First-principles data

Within PBEsol, orthorhombic CrO4Pd (Cmmm, No. 65) (120-degree spiral spin configuration) is found to have a net moment of 0.0 μB/atom.
rhombohedral MnO8Pb3 (R-3m, No. 166) was studied in HSE06, where its net moment equals 0.2 μB/atom.
Within r²SCAN, tetragonal CoInMn2N (P4/mmm, No. 123) (-1% equibiaxial strain in (001)) (remark: doubtful: the result may owe much to the strain of another method's geometry) is found to have a net moment of 1.3 μB/atom.
Within rVV10, 2H-VTe2 (P63/mmc) is found to have a net moment of 0.3 μB/atom.
tetragonal CoNi4Ru3 (P4/mmm, No. 123) was studied in OFR2, where its net moment equals 0.4 μB/atom.
Within r²SCAN, trigonal BaFeO8S2 (P-3m1, No. 164) (under uniaxial strain of +1.5% in the [0001] direction, other dimensions fixed) is found to have a net moment of 0.3 μB/atom.
Within PBEsol, tetragonal NiPt8 (I4/mmm, No. 139) is found to have a net moment of 0.2 μB/atom.
PuSi3 (Pm-3m) was studied in HISS (remark: not the ground state), where its net moment equals 1.2 μB/atom.
Y2TiMoCSi2 (Cm) (Cm order with 33% unlike pairs) was studied in PBEsol, where its net moment equals 0.1 μB/atom.
hcp Ni (P63/mmc, No. 194) (under uniaxial strain of +3% in the [0001] direction, other dimensions fixed) was studied in LDA, where its net moment equals 0.6 μB/atom. When unstrained Ni (fcc, Fm-3m) is measured, the saturation moment per atom is 0.604 μB (0 K).
Within B1WC, Er2CF2 (P-3m1) is found to have a net moment of 1.2 μB/atom.
Within LDA+U, rhombohedral CuF6Sb (R-3, No. 148) is found to have a net moment of 0.0 μB/atom.
Within B1WC, rhombohedral Cl8Mn3Na2 (R-3m, No. 166) (spin-parallel state) is found to have a net moment of 1.2 μB/atom.
Within r²SCAN, MgNiGaO4 (Imma) (+1% biaxial strain in the (100) plane) is found to have a net moment of 0.1 μB/atom.
tetragonal FeSi2V2 (P4/mbm, No. 127) was studied in OFR2, where its net moment equals 0.3 μB/atom.
Within PBEsol, tetragonal CuO4S (I-4, No. 82) (remark: doubtful: the cells may be in different spin or electronic states, so their differences needn't come from the stated change) is found to have a net moment of 0.2 μB/atom.
Within r²SCAN, MnFeGe (Pmmn) (+2.4% biaxial strain in the (001) plane, other dimensions held) is found to have a net moment of 1.9 μB/atom.
tetragonal As3Cu4MnY2 (P-4m2, No. 115) was studied in HSE06, where its net moment equals 0.5 μB/atom.
Within r²SCAN, orthorhombic B4CoNi7 (Amm2, No. 38) (under uniaxial strain of +2% in the [001] direction, other dimensions fixed) is found to have a net moment of 0.1 μB/atom.
Y2CoPt (P4/mmm) was studied in PBEsol, where its net moment equals 0.1 μB/atom.
orthorhombic InNi5 (Cmmm, No. 65) (FM) was studied in WC, where its net moment equals 0.2 μB/atom.
Within MVS, spinel In2NiO4 (FM) is found to have a net moment of 0.3 μB/atom.
Within AM05, tetragonal CuInNi2 (I-4m2, No. 119) (in the PtNi2In lattice) is found to have a net moment of 0.0 μB/atom.
CrPt6Pb (P4/mmm) was studied in LDA, where its net moment equals 0.3 μB/atom.